Simulation summary

1. Ni(CH2CHCH2)Cp adsorbed on Al/Ni-terminated NiAl(110) precovered with 4.3 C2H5 per nm², slab cell with a surface area of 0.94 nm²: rev-vdW-DF2 net Bader charge on the adsorbate 0.01 e, work function change on adsorption -0.66 eV, highest harmonic wavenumber of the adsorbate 3146 cm-1
2. the reactant complex of the gas-phase protolysis Ti(NH2)2Br2 + NH3 → Ti(NH2)3Br + HBr, singlet: r²SCAN-D4//ωB97X-D3(BJ) (remark: not checked against measurements) enthalpy at 298 K relative to the separated reactants -58.3 kJ/mol
3. α-cristobalite SiO<sub>2</sub>(101) slab with 4.9 single Si–OH groups per square nanometer of surface, reaction O-As(NMe2)2* + H2O → O-As(NMe2)(OH)* + HNMe2 (co-reactant's ligand exchange; following O-H* + As(NMe2)3 → O-As(NMe2)2* + HNMe2; the grafted As is bonded to one O of the surface), A<sub>cell</sub> = 1.63 nm²: transition-state theory on HSE06-D3(BJ)//r²SCAN+rVV10 with a CCSD(T) cluster correction (remark: r2SCAN+rVV10 missed its lab check on barriers) log10 of the rate constant of crossing the barrier in s⁻¹ (from the adsorbed state, 300 °C) 1.0, log10 of the rate constant of crossing the barrier in s⁻¹ (from the adsorbed state, 400 °C) 2.7
4. cubic Y2O3 (space group Ia-3), La migration by the vacancy mechanism, path: the lowest for long-range travel, on Y's site, paired with a vacancy of Y, charge -3: DFT-PBEsol (remark: a rival form or path lies close; not checked against measurements) lowest principal value of the saddle's elastic dipole less the ground state's orientation average (positive if it expands the crystal) -11.5 eV, middle principal value of the saddle's elastic dipole less the ground state's orientation average (positive if it expands the crystal) -1.4 eV, highest principal value of the saddle's elastic dipole less the ground state's orientation average (positive if it expands the crystal) 11.1 eV
5. (000-1) face of 4H-SiC terminated by hydrogen, reaction NH2(g) + H* → NH3(g) (abstraction by a radical) at a surface C atom, A<sub>cell</sub> = 0.98 nm²: r²SCAN+rVV10 (remark: charges from the smooth valence density) Bader charge of the reacting C atom at the transition state -2.20 e, Bader charge of the reacting H atom at the transition state 0.23 e, Bader charge of the reacting N atom at the transition state -0.95 e
6. P ingress at the Si-terminated (011) face of PtSi, cell axes b < a < c, 1.3 P per nm², starting at the favoured surface site and ending at the favoured site ≤ 2.37 Å deep: r²SCAN+rVV10 on rescaled rev-vdW-DF2 geometries (remark: not checked against measurements; the saddle leads to a state with a displaced host atom) overall barrier (without zero-point energy) 3.13 eV
7. amorphous Al<sub>2</sub>O<sub>3</sub> on an amorphous In<sub>3</sub>GaZn<sub>2</sub>O<sub>8</sub> substrate, O vacancy (charge +2; 1.1 Å into the amorphous In3GaZn2O8 from the interface; nearest its centre are O at 2.1 Å, Zn at 2.2 Å and In at 2.2 Å) in a stack: PBEsol on HSE06 geometries (remark: atoms' shifts narrowly missed their lab check; one small model of the interface; includes a wider rearrangement of the stack) initial-state Al 2p binding-energy shift caused by the defect (one atom 3.3 Å from the defect's centre, the lower in value of 2 sorts there) 0.62 eV, initial-state Al 2p binding-energy shift caused by the defect (one atom 3.3 Å from the defect's centre, the higher in value of 2 sorts there) 0.71 eV, initial-state Ga 2p binding-energy shift caused by the defect (one atom 3.4 Å from the defect's centre) 0.33 eV, initial-state O 1s binding-energy shift caused by the defect (one atom 3.4 Å from the defect's centre) 0.71 eV, initial-state O 1s binding-energy shift caused by the defect (one atom 3.5 Å from the defect's centre) 0.75 eV
8. otherwise H-saturated Si(110) surface, band of the bend of SiH bonded to three Si (4 modes per cell) beside the reacting site before the step PH3(g) → PH2* + H* (at two bonded surface atoms (bare Si and bare Si)), 1.3 nm² per periodic cell: DFT-PBEsol (remark: not checked against measurements) infrared intensity (per cell, field normal to the surface) 1.7 km/mol
9. CuAu-I ordered InGaAs2 (space group P-4m2), S on As's site next to a vacancy of Ga, In and Ga in alternate (001) planes (the real alloy is mostly random), charge -2, atom: S with 1 Ga at 2.35 Å and 2 In at 2.56 Å, part of the defect: HSE06 ΔSCF on r²SCAN geometries (remark: such values missed their lab check, which had only other elements; one k-point can split like atoms by about 0.3 eV) core-level S 2p binding-energy shift (relative to S on As's site at charge +1) -1.19 eV
10. fluorinated (10-10)-oriented wurtzite ZnO, fluorine areal density 11.9×10¹⁴ cm⁻², ligand transfer F* + TiBr4 → Br* + TiFBr3, which hands Br to a top Zn atom (originally bonded to 4 F and 1 O), 1.34 nm² slab cell: ωB97M-V//r²SCAN+rVV10 (remark: not checked against measurements; the surface is metastable, as it has a lower form) reaction energy (from the separated reactants to the separated products) -0.92 eV, reaction energy (from the separated reactants to the adsorbed products, before desorption) -1.62 eV, desorption energy of the gaseous product 0.70 eV
11. Ge(100)-(2×1), OH + H on every dimer, non-alternating (all OH on the same side of the dimer row), reaction O-H* + SiH(NMe2)3 → O-SiH(NMe2)2* + HNMe2 (first ligand exchange), in-plane supercell area 1.28 nm²: r²SCAN+rVV10 (remark: this method missed its lab check on barriers) activation barrier (from the adsorbed state) 0.61 eV, transition-state energy (relative to the separated reactants) -0.23 eV, reverse barrier (from the adsorbed products) 0.93 eV, overall barrier (largest rise from any state to a later one, desorption included) 0.61 eV
12. cubic BN (space group F-43m), substitutional Ti on the B site, q = +1: HSE06 (partly with r²SCAN force constants) + T-matrix (remark: not checked against measurements; the defect's scattering is probably a little low; a charged defect's resonance can depend on the cell's size; from a small supercell, whose images affect the defect strongly) lowest resonant phonon-scattering frequency (sharp or broad, from the scattering phase shifts) 6.7 THz
13. quartz-type GeO<sub>2</sub>, substitutional N on the O site, M<sub>tot</sub> = 1 μ_B at q = +2, M<sub>tot</sub> = 2 μ_B at q = +1, metastable state at q = +1: HISS (remark: it has rearranged away from the named sites; the same atoms are lower as another defect; a lower electronic state was found; such values missed their lab check) emission width at 0 K (electron capture at charge +2) 0.49 eV, emission width at 0 K (hole capture at charge +1) 0.47 eV
14. oxygen vacancy occupied by two hydrogen atoms in low-density amorphous InGaZnO<sub>4</sub> (4.75 g/cm³), site-averaged value: DD-PBE0 (remark: a learned potential made the glass; not checked against measurements) lowest single-hop barrier (charge 0, H moves among the metals) 0.82 eV
15. wurtzite GaN, complex formed by a N monovacancy and substitutional Mn on the Ga site, charge +3, spin 2, about Cs symmetry, nucleus: Ga with 4 N at 1.93 to 1.99 Å, 3.12 Å from the atom with the most spin, mean of 2 alike: DD-PBE0 on HSE06 geometries (remark: the isotropic part lacks core polarization) isotropic ⁶⁹Ga hyperfine coupling a 15.9 MHz, axial ⁶⁹Ga hyperfine coupling b (A∥ = a + 2b) 1.24 MHz
16. tetragonal (P42/nmc) ZrO2 with Sc on 12.5% of the cation sites and compensating vacancies on 3.12% of the O sites, clamped to the polar phase's (111) plane at +2% biaxial strain, in its own lowest orientation, one quasi-random Zr28Sc4O62 cell: r²SCAN+rVV10 (remark: this method missed its lab check; the tetragonal cell is distorted, and is tetragonal only on average) energy relative to the monoclinic film -29.7 meV per formula unit
17. amorphous multicomponent oxide with In, Ga and Zn cations in a mole ratio of 1:4:1, O atom (bonded to 1 In, 1 Ga and 1 Zn; 1.52 Å from the defect) at interstitial H (charge +1; as a hydroxyl; nearest metals Ga at 2.3 Å, In at 2.5 Å, In at 2.5 Å, Ga at 2.6 Å and Ga at 2.8 Å): HSE06 on r²SCAN geometries (remark: such values missed their lab check; a learned potential made the glass) quadrupole coupling C_Q of ¹⁷O 3.53 MHz
18. alpha-Al2O3 (space group R-3c), C on Al's site next to a vacancy of Al, charge 0, spin 1, about C1 symmetry, nucleus: C with 3 O at 1.28 to 1.29 Å, part of the defect, 6.87 Å from the atom with the most spin: DD-PBE0 on HSE06 geometries (remark: the ground state is unsure) isotropic ¹³C hyperfine coupling a 0.01 MHz, axial ¹³C hyperfine coupling b (A∥ = a + 2b) 0.38 MHz, net spin on the atom (in its Voronoi cell) 0.000 electrons
19. ZrSi (space group Cmcm), interstitial O next to a vacancy of Zr: DFT-PBEsol (remark: not checked against measurements) formation energy relative to that of O's most stable site (extreme Zr-rich limit, where a native defect costs no energy) 6.68 eV, formation energy relative to that of O's most stable site (extreme Si-rich limit, where a native defect costs no energy) 0.65 eV, formation energy relative to that of O's most stable site (chemical potentials midway between their two extremes) 2.79 eV
20. gaseous Ti(C5Me5)H3⁻, doublet, anion of: trihydrido(pentamethylcyclopentadienyl)titanium: ωB97X-D3(BJ) Hirshfeld charge on the Ti atom 0.09 e, Hirshfeld charge on the pentamethylcyclopentadienyl ligand -0.40 e, least positive Hirshfeld charge on one lone H on the central Ti -0.26 e, most positive Hirshfeld charge on one lone H on the central Ti -0.22 e, Hirshfeld spin population on the Ti atom 0.89, Hirshfeld spin population on the pentamethylcyclopentadienyl ligand 0.09
21. wurtzite AlN (space group P63mc), O on N's site next to Zn on Al's site, charge +1, spin 1/2, about Cs symmetry, nucleus: Zn with 3 N at 1.92 to 2.13 Å and 1 O at 2.15 Å, part of the defect, 2.13 Å from the atom with the most spin: DD-PBE0 on HSE06 geometries (remark: the isotropic part lacks core polarization) isotropic ⁶⁷Zn hyperfine coupling a -78.2 MHz, axial ⁶⁷Zn hyperfine coupling b (A∥ = a + 2b) 9.43 MHz
22. β-Ga<sub>2</sub>O<sub>3</sub> (space group C2/m), N in an interstitial position, neutral defect, S = 1/2, directionally averaged: HSE06 (partly with r²SCAN force constants) + T-matrix and Boltzmann transport (remark: the same calculation in r2SCAN missed its lab check; leaves out scattering by the defect's spin or reorientation) lattice thermal conductivity at 300 K (1e17 defects/cm³) 16.2 W/(m K), lattice thermal conductivity at 300 K (1e18 defects/cm³) 16.2 W/(m K), lattice thermal conductivity at 300 K (1e19 defects/cm³) 16.0 W/(m K), lattice thermal conductivity at 300 K (1e20 defects/cm³) 14.6 W/(m K), lattice thermal conductivity at 300 K (1e21 defects/cm³) 9.55 W/(m K)
23. amorphous multicomponent oxide with In, Ga and Zn cations in a mole ratio of 2:1:1, O atom (neighbours In at 2.10 Å (which has 6 O), In at 2.15 Å (5 O), In at 2.19 Å (4 O), In at 2.25 Å (5 O)), non-defective cell, melt-quench realization 7, spectrum broadened by 1 eV, photon energies calibrated using the experimental ZnO peak: LAK with a full core hole on r²SCAN geometries (remark: such values missed their lab check; a learned potential made the glass) peak energy of the O K-edge absorption (5th of 5 peaks) 545.2 eV
24. substitutional Al on a Ti site at the C54 TiSi<sub>2</sub>(001)/N-terminated wurtzite AlN(000-1) coincidence interface, substituting on the most compressed Ti site, one solute atom per 0.79 nm², matched at 4:9 surface cells, rotated by 0.1°, AlN strained by 2.5% and 1.9%, with a the shortest axis and c the longest: DFT-r2SCAN (remark: not checked against measurements; an idealized interface, with no sites tried inside the AlN) segregation energy from a substitutional site in bulk TiSi2 (negative if bound) -1.86 eV
25. N-terminated (10-11) surface of epsilon-phase TaN containing one Sb-on-Ta point defect at a depth of 0.6 Å, optimized geometry has Sb off its nominal site: rev-vdW-DF2 (remark: this method missed its lab check on pure metals; metastable, as a structure with a displaced host atom lies lower) substitution energy (Sb taken from gaseous SbH3 minus 3/2 H2, Ta returned to solid Ta) 0.12 eV
26. (CH3)3CNH2 adsorbed on Mo(110) precovered with 2.3 (EtCp) per nm², 1.75 nm² cell: RPBE//rev-vdW-DF2 (remark: the same calculation in rev-vdW-DF2 missed its lab check on clean surfaces) adsorption energy (negative if bound) 0.56 eV
27. a Si vacancy near the interface of Si3N4 on Si(001), 9.3 Å into the Si from interface 1, at a site bonded to 4 Si: DFT-r2SCAN (remark: one site in one model; a nearby site is lower; a lower state of another sort isn't counted; the defect moves or rebonds away from this site; the same calculation in HSE06 missed its lab check) effective correlation energy U (charge 0) 0.27 eV
28. an intermediate of the gas-phase ligand exchange MoCp2Cl2 + AlCl3 → MoCpCl3 + AlCpCl2, singlet, with both the old and the new bonds: PBE0-D3(BJ)//ωB97X-D3(BJ) (remark: not checked against measurements; spin-contaminated) enthalpy at 298 K relative to the separated reactants 26.8 kJ/mol
29. cubic ordered In<sub>0.25</sub>Al<sub>0.75</sub>As (space group P-43m), substitutional Ru on the Al site, atomically ordered alloy: r²SCAN with HSE06 band edges (remark: less sure for a partly filled d or f shell; a charge may not be stable) transition level above valence band (-1/-2) 1.94 eV, transition level below conduction band (-1/-2) 0.22 eV
30. tetragonal TiO<sub>2</sub> (space group I4<sub>1</sub>/amd), anatase, uniaxial-stress tensile loading along [110]: HSE06 on r²SCAN geometries (remark: past the first instability in r2SCAN; on a coarse k-mesh that may miss the band edges) band gap (at r2SCAN's highest stress) 2.16 eV
31. amorphous ternary oxide containing gallium and zinc in a mole ratio of 1 to 1, Zn atom (bonded to 4 O; 2.44 Å from the defect) at interstitial H (charge +1; as a hydroxyl; nearest metals Zn at 2.3 Å, Zn at 2.4 Å, Zn at 2.4 Å, Zn at 2.6 Å and Ga at 3.6 Å): DFT-r2SCAN (remark: such values missed their lab check; a learned potential made the glass) quadrupole coupling C_Q of ⁶⁷Zn 31.1 MHz, field-gradient asymmetry η 0.20
32. (110) CoF<sub>2</sub> surface, reaction Co(acac)* + F* + Sn(acac)2(g) → Co(acac)2* + SnF(acac)(g) at a top Co atom (originally bonded to 5 F), 1.25 nm² slab cell: r²SCAN+rVV10 (remark: not checked against measurements; crowded by its periodic images) reaction energy of the ligand's uptake 0.07 eV